At the r2SCAN+rVV10 level, triclinic CrO₆Pd₂ (space group No. 2) shows a Pd phonon band center of 264 cm⁻¹, a Cr phonon band center of 262 cm⁻¹ and an O phonon band center of 472 cm⁻¹.